At the PBEsol level, PrAuO3 (R-3c) (on the lattice of PrCuO3) shows a magnetic moment of 0.39 μB/atom.
In experiments on unstrained In2S3 (β, I41/amd), the band gap is 2.1 eV (indirect). According to r2SCAN, In₂S₃ (Cc, no. 9) (-4.5% [010] uniaxial strain) has a calculated band gap of 2.13 eV.